Relaxed structures from a DFT study of these cases:
- H2 adsorbed on AlN(0001), with NH2 on three in four of the top Al atoms and NH3 on the rest, carrying the product of Ru(chd)(CO)3 → Ru(chd)(CO)2* + CO
- the reaction Ru(chd)(CO)2* + H2 → RuH(CO)2(chd·H)* on AlN(0001), with NH2 on three in four of the top Al atoms and NH3 on the rest, carrying the product of Ru(chd)(CO)3 → Ru(chd)(CO)2* + CO
- the reaction Ru(chd)(CO)2* + H2 → Ru(chd)(CO)2(H2) (which leaves the surface) on AlN(0001), with NH2 on three in four of the top Al atoms and NH3 on the rest, carrying the product of Ru(chd)(CO)3 → Ru(chd)(CO)2* + CO
- the reaction Ru(chd)(CO)2* + H2 → Ru(chd)(CO)(H2)* + CO (with further changes of bonds) on AlN(0001), with NH2 on three in four of the top Al atoms and NH3 on the rest, carrying the product of Ru(chd)(CO)3 → Ru(chd)(CO)2* + CO

They can include metastable forms and reference structures, such as a clean host or a free molecule. Learned potentials proposed many of the starting structures, and made any amorphous part.

A slab (Al48C8H46N60O2Ru), relaxed in r2SCAN+rVV10 with the first 57 atoms held:
165
Lattice="10.7517 0 0 -5.3759 9.3113 0 0 0 32.5" pbc="T T F"
H 1.787 0.009 6
H -0.886 1.552 6
H 1.786 3.095 6
H 7.163 3.113 6
H 4.49 4.656 6
H 1.787 6.216 6
H 7.163 6.199 6
H -0.885 7.759 6
H 1.787 9.303 6
N 7.169 0.002 7.022
N 4.48 1.552 7.023
N 9.854 1.552 7.022
N 1.793 3.106 7.022
N 7.169 3.103 7.022
N -0.896 4.656 7.023
N 4.478 4.656 7.022
N -3.583 6.209 7.023
N 1.793 6.206 7.022
N -0.897 7.76 7.023
N 4.48 7.759 7.023
N -3.583 9.31 7.023
Al 3.621 0.063 7.587
Al 0.896 1.552 7.617
Al 6.199 1.552 7.587
Al 3.62 3.04 7.587
Al -1.755 3.167 7.587
Al 0.823 4.656 7.587
Al 6.272 4.656 7.617
Al -1.755 6.144 7.587
Al 3.62 6.271 7.587
Al 0.896 7.76 7.617
Al 6.199 7.759 7.587
Al 3.621 9.248 7.587
N 3.584 0 9.482
N 8.96 0 9.482
N 0.896 1.552 9.482
N 6.272 1.552 9.482
N -1.792 3.104 9.482
N 3.584 3.104 9.482
N 0.896 4.656 9.482
N 6.272 4.656 9.482
N -1.792 6.208 9.482
N 3.584 6.208 9.482
N -4.48 7.759 9.482
N 0.896 7.759 9.482
Al 1.792 0 10.07
Al 7.168 0 10.07
Al -0.896 1.552 10.07
Al 4.48 1.552 10.07
Al 1.792 3.104 10.07
Al 7.168 3.104 10.07
Al -0.896 4.656 10.07
Al 4.48 4.656 10.07
Al -3.584 6.208 10.07
Al 1.792 6.208 10.07
Al -0.896 7.759 10.07
Al 4.48 7.759 10.07
N 1.789 0.007 11.948
N 1.784 3.1 11.948
N 4.48 4.652 11.943
N 1.791 6.215 11.949
N 7.166 6.206 11.948
N -0.889 7.758 11.948
N 7.166 0.001 11.954
N -0.893 1.549 11.955
N 4.482 1.551 11.958
N 7.17 3.108 11.954
N -0.894 4.652 11.954
N 4.478 7.761 11.958
Al 8.954 0.004 12.576
Al 0.894 1.552 12.591
Al 6.278 1.555 12.571
Al -1.788 3.098 12.57
Al 3.574 3.105 12.558
Al 0.903 4.66 12.565
Al 6.266 4.656 12.564
Al -1.788 6.208 12.552
Al 3.582 6.199 12.56
Al -4.475 7.765 12.555
Al 0.899 7.764 12.586
Al -1.795 9.304 12.558
N 3.565 3.097 14.433
N 0.904 4.673 14.444
N 6.263 4.663 14.438
N -1.79 6.203 14.428
N 3.593 6.191 14.436
N -4.471 7.762 14.439
N -1.795 9.299 14.435
N 0.894 1.549 14.471
N 6.276 1.571 14.463
N -1.784 3.099 14.459
N 0.898 7.773 14.464
N 3.576 9.304 14.465
Al 4.468 1.55 14.973
Al -0.889 4.657 14.992
Al 7.17 6.198 15.013
Al 4.489 7.745 14.969
Al 1.802 0.002 15.089
Al 7.158 0.012 15.11
Al 9.861 1.536 15.108
Al 1.779 3.113 15.085
Al 7.171 3.137 15.055
Al 4.477 4.631 15.079
Al 1.805 6.226 15.075
Al -0.895 7.757 15.069
N 1.848 0.137 16.935
N 9.88 1.394 16.948
N 4.41 1.5 16.904
N 1.619 3.15 16.918
N 7.271 3.204 16.933
N 4.51 4.467 16.897
N -0.769 4.733 16.917
N -3.455 6.265 16.887
N 1.984 6.375 16.904
N -0.782 7.652 16.913
N 4.449 7.681 16.91
N 7.027 0.069 16.958
H -2.474 6.472 17.073
H 3.451 7.433 17.106
H 3.493 1.096 17.173
H 4.486 2.467 17.246
H 8.092 2.66 17.2
H 0.032 4.129 17.173
H -0.559 5.721 17.159
H -3.908 7.114 17.208
H 0.044 8.15 17.235
H 0.971 0.49 17.311
H 5.172 0.909 17.255
H 6.476 2.722 17.338
H 4.687 8.59 17.312
H 1.82 2.303 17.433
H 3.7 4.213 17.443
H 2.622 5.733 17.357
H 4.981 6.937 17.357
H 7.236 0.882 17.516
H 9.101 1.027 17.472
H -0.359 2.06 17.511
H 1.872 3.937 17.497
H -1.571 4.49 17.532
H 1.208 6.518 17.536
H 1.909 8.561 17.493
H 5.23 4.781 17.56
H -1.506 7.941 17.555
H -3.156 8.79 17.603
Ru 7.18 4.786 18.507
H 3.305 7.161 19.282
H 0.494 3.974 19.628
H 4.084 0.068 19.71
C 7.143 3.504 19.81
C 7.196 6.097 19.767
C 1.181 4.759 19.93
H -1.772 8.888 19.995
H 2.849 3.468 20.059
C 2.475 4.484 20.156
C 0.648 6.096 20.156
H -0.429 6.231 20.158
C 2.965 6.948 20.307
H 4.429 5.352 20.375
C 1.476 7.134 20.351
O -3.532 6.97 20.539
H 1.081 8.134 20.504
O 7.119 2.652 20.6
C 3.399 5.533 20.699
H 3.467 7.683 20.939
H 3.407 5.435 21.795

A slab (Al48C8H44N60O2Ru), relaxed in r2SCAN+rVV10 with the first 57 atoms held:
163
Lattice="10.7517 0 0 -5.3759 9.3113 0 0 0 32.5" pbc="T T F"
H 1.787 0.009 6
H -0.886 1.552 6
H 1.786 3.095 6
H 7.163 3.113 6
H 4.49 4.656 6
H 1.787 6.216 6
H 7.163 6.199 6
H -0.885 7.759 6
H 1.787 9.303 6
N 7.169 0.002 7.022
N 4.48 1.552 7.023
N 9.854 1.552 7.022
N 1.793 3.106 7.022
N 7.169 3.103 7.022
N -0.896 4.656 7.023
N 4.478 4.656 7.022
N -3.583 6.209 7.023
N 1.793 6.206 7.022
N -0.897 7.76 7.023
N 4.48 7.759 7.023
N -3.583 9.31 7.023
Al 3.621 0.063 7.587
Al 0.896 1.552 7.617
Al 6.199 1.552 7.587
Al 3.62 3.04 7.587
Al -1.755 3.167 7.587
Al 0.823 4.656 7.587
Al 6.272 4.656 7.617
Al -1.755 6.144 7.587
Al 3.62 6.271 7.587
Al 0.896 7.76 7.617
Al 6.199 7.759 7.587
Al 3.621 9.248 7.587
N 3.584 0 9.482
N 8.96 0 9.482
N 0.896 1.552 9.482
N 6.272 1.552 9.482
N -1.792 3.104 9.482
N 3.584 3.104 9.482
N 0.896 4.656 9.482
N 6.272 4.656 9.482
N -1.792 6.208 9.482
N 3.584 6.208 9.482
N -4.48 7.759 9.482
N 0.896 7.759 9.482
Al 1.792 0 10.07
Al 7.168 0 10.07
Al -0.896 1.552 10.07
Al 4.48 1.552 10.07
Al 1.792 3.104 10.07
Al 7.168 3.104 10.07
Al -0.896 4.656 10.07
Al 4.48 4.656 10.07
Al -3.584 6.208 10.07
Al 1.792 6.208 10.07
Al -0.896 7.759 10.07
Al 4.48 7.759 10.07
N 1.781 3.098 11.941
N 4.486 4.652 11.948
N 1.792 6.217 11.943
N 7.164 6.208 11.948
N -0.89 7.756 11.95
N 1.788 0.004 11.951
N 7.166 0.004 11.956
N 4.487 1.547 11.954
N 9.857 1.548 11.954
N 7.167 3.111 11.952
N -0.898 4.653 11.961
N 4.484 7.762 11.96
Al 3.571 3.098 12.54
Al 8.956 0.003 12.575
Al 0.892 1.551 12.587
Al 6.282 1.561 12.579
Al 8.956 3.093 12.57
Al 0.906 4.662 12.554
Al 6.277 4.659 12.579
Al -1.798 6.212 12.56
Al 3.582 6.204 12.551
Al -4.472 7.76 12.571
Al 0.9 7.764 12.582
Al -1.795 9.305 12.555
N 3.554 3.083 14.403
N 0.911 4.675 14.43
N -1.803 6.208 14.443
N 3.59 6.198 14.424
N -1.795 9.301 14.43
N 0.889 1.549 14.466
N 6.282 1.582 14.474
N 8.959 3.09 14.457
N 6.276 4.67 14.46
N -4.465 7.757 14.465
N 0.903 7.771 14.459
N 3.579 9.3 14.464
Al -0.889 4.651 14.944
Al 4.47 1.551 14.965
Al 4.465 4.623 15.013
Al 4.489 7.743 14.976
Al 1.806 0.01 15.089
Al 7.161 0.013 15.103
Al 9.858 1.535 15.106
Al 1.777 3.11 15.07
Al 7.176 3.144 15.116
Al 1.81 6.226 15.075
Al 7.169 6.2 15.095
Al -0.892 7.761 15.057
N 4.515 4.401 16.804
N -0.772 4.69 16.843
N 7.037 0.115 16.947
N 1.855 0.179 16.934
N 9.885 1.377 16.947
N 4.413 1.536 16.892
N 1.603 3.175 16.909
N 1.968 6.385 16.912
N -0.743 7.693 16.897
N 4.458 7.702 16.92
N 7.296 3.311 16.998
N -3.432 6.356 17.01
H 0.01 4.057 17.108
H -0.526 5.655 17.104
H -2.432 6.507 17.122
H 3.477 7.432 17.144
H 3.496 1.155 17.174
H 4.5 2.527 17.172
H -3.808 7.276 17.225
H 0.077 8.237 17.164
H 0.971 0.507 17.316
H 5.171 0.961 17.27
H 4.665 8.637 17.287
H 7.16 0.996 17.423
H 9.06 1.067 17.438
H 1.841 2.353 17.446
H 8.051 2.735 17.36
H 1.882 3.996 17.425
H 3.71 4.285 17.397
H -1.596 4.46 17.406
H 5.253 4.787 17.385
H 2.585 5.782 17.437
H 5.038 7.005 17.381
H -0.365 2.048 17.514
H 6.446 3.02 17.468
H 1.168 6.602 17.491
H -1.464 8.004 17.532
H 1.986 8.686 17.552
H -3.095 8.883 17.616
H -1.029 6.211 18.81
Ru 7.126 5.053 18.859
C 5.372 5.479 19.337
C -1.618 5.723 19.579
H -2.911 7.45 19.643
O 4.398 5.845 19.862
C 7.109 3.646 20.024
H 0.063 4.422 20.119
C -2.726 6.476 20.113
C -0.845 4.887 20.5
O 7.087 2.64 20.598
C -2.906 6.54 21.611
C -1.202 4.684 21.775
H 6.813 6.786 21.875
H -2.289 7.38 21.961
H 7.495 4.526 22.325
C -2.456 5.275 22.347
H -0.605 4.04 22.412
H -2.314 5.507 23.407

A slab (Al48H36N60), relaxed in r2SCAN+rVV10 with the first 57 atoms held:
144
Lattice="10.7517 0 0 -5.3759 9.3113 0 0 0 32.5" pbc="T T F"
H 1.787 0.009 6
H -0.886 1.552 6
H 1.786 3.095 6
H 7.163 3.113 6
H 4.49 4.656 6
H 1.787 6.216 6
H 7.163 6.199 6
H -0.885 7.759 6
H 1.787 9.303 6
N 7.169 0.002 7.022
N 4.48 1.552 7.023
N 9.854 1.552 7.022
N 1.793 3.106 7.022
N 7.169 3.103 7.022
N -0.896 4.656 7.023
N 4.478 4.656 7.022
N -3.583 6.209 7.023
N 1.793 6.206 7.022
N -0.897 7.76 7.023
N 4.48 7.759 7.023
N -3.583 9.31 7.023
Al 3.621 0.063 7.587
Al 0.896 1.552 7.617
Al 6.199 1.552 7.587
Al 3.62 3.04 7.587
Al -1.755 3.167 7.587
Al 0.823 4.656 7.587
Al 6.272 4.656 7.617
Al -1.755 6.144 7.587
Al 3.62 6.271 7.587
Al 0.896 7.76 7.617
Al 6.199 7.759 7.587
Al 3.621 9.248 7.587
N 3.584 0 9.482
N 8.96 0 9.482
N 0.896 1.552 9.482
N 6.272 1.552 9.482
N -1.792 3.104 9.482
N 3.584 3.104 9.482
N 0.896 4.656 9.482
N 6.272 4.656 9.482
N -1.792 6.208 9.482
N 3.584 6.208 9.482
N -4.48 7.759 9.482
N 0.896 7.759 9.482
Al 1.792 0 10.07
Al 7.168 0 10.07
Al -0.896 1.552 10.07
Al 4.48 1.552 10.07
Al 1.792 3.104 10.07
Al 7.168 3.104 10.07
Al -0.896 4.656 10.07
Al 4.48 4.656 10.07
Al -3.584 6.208 10.07
Al 1.792 6.208 10.07
Al -0.896 7.759 10.07
Al 4.48 7.759 10.07
N 1.794 0.006 11.949
N -0.891 1.547 11.949
N 1.786 3.102 11.949
N 7.17 3.11 11.949
N 4.484 4.651 11.949
N 1.794 6.214 11.949
N 7.162 6.206 11.949
N -0.891 7.755 11.949
N 1.785 9.31 11.949
N 4.48 1.552 11.959
N -0.896 4.656 11.959
N 4.48 7.759 11.959
Al 8.951 0.003 12.562
Al 0.896 1.552 12.582
Al 6.28 1.558 12.562
Al 3.575 3.107 12.562
Al 8.961 3.094 12.562
Al 0.904 4.662 12.562
Al 6.272 4.656 12.582
Al -1.801 6.211 12.562
Al 3.586 6.198 12.562
Al -4.472 7.766 12.562
Al 0.896 7.759 12.582
Al -1.79 9.302 12.562
N 6.28 1.572 14.444
N -1.779 3.087 14.444
N 3.563 3.101 14.443
N 0.904 4.676 14.443
N -1.813 6.204 14.444
N 3.597 6.191 14.444
N -4.472 7.78 14.444
N -1.778 9.295 14.444
N 3.563 9.308 14.443
N 0.896 1.552 14.459
N 6.272 4.656 14.459
N 0.896 7.76 14.46
Al 4.48 1.552 14.96
Al -0.895 4.656 14.961
Al 4.48 7.759 14.96
Al 1.81 0.016 15.081
Al 7.146 0.008 15.08
Al 9.86 1.529 15.08
Al 1.77 3.112 15.08
Al 7.186 3.12 15.081
Al 4.484 4.632 15.08
Al 1.81 6.223 15.081
Al 7.145 6.216 15.08
Al -0.892 7.736 15.081
N 6.951 0.057 16.923
N 1.95 0.161 16.924
N 9.92 1.338 16.924
N 4.483 1.557 16.888
N 1.577 3.16 16.923
N 7.323 3.268 16.924
N 4.544 4.445 16.924
N -0.892 4.655 16.888
N 6.95 6.269 16.923
N 1.945 6.369 16.924
N -0.835 7.547 16.925
N 4.48 7.761 16.888
H 5.253 0.947 17.197
H 3.569 1.198 17.199
H 4.627 2.531 17.193
H -0.122 4.043 17.194
H -1.806 4.294 17.197
H -0.747 5.626 17.198
H 5.25 7.151 17.198
H 3.566 7.401 17.196
H 4.624 8.735 17.194
H 1.094 0.315 17.442
H 7.207 0.89 17.432
H 9.073 1.15 17.439
H -0.26 2.002 17.431
H 1.872 2.338 17.435
H 7.914 2.634 17.439
H 6.465 3.431 17.435
H 1.834 3.993 17.431
H 3.699 4.258 17.441
H 5.116 5.111 17.428
H 7.253 5.454 17.442
H 2.537 5.74 17.443
H 1.085 6.535 17.433
H -3.549 7.109 17.423
H -1.681 7.344 17.437
H -0.271 8.213 17.438
H 1.868 8.546 17.436
H -2.822 8.845 17.433

A molecule (C8H10O2Ru), relaxed in r2SCAN+rVV10:
21
C8H10O2Ru
Ru -0.978 -0.217 -0.603
C 1.772 1.008 0.094
C 0.946 1.169 1.38
C -0.177 0.155 1.442
C 0.057 -1.192 1.037
C 0.824 -1.343 -0.15
C 1.244 -0.125 -0.761
H 2.823 0.813 0.337
H 1.764 1.931 -0.489
H 1.586 1.048 2.262
H 0.527 2.174 1.446
H -0.887 0.298 2.251
H -0.402 -2.046 1.519
H 0.968 -2.316 -0.603
H 1.691 -0.21 -1.747
C -1.29 -0.957 -2.327
O -1.455 -1.435 -3.358
C -2.745 -0.658 -0.058
O -3.795 -0.954 0.301
H -1.006 1.38 -1.348
H -1.466 1.476 -0.625
